Simulation summary

vdW-DF predicts that TiMo3S4Se2Te2 (space group No. 8) (remark: doubtful: it includes the strain energy of another functional's geometry) has an energy of mixing from Mo2S2SeTe and Ti2S2SeTe in the Pm structure of 34.13 meV/atom.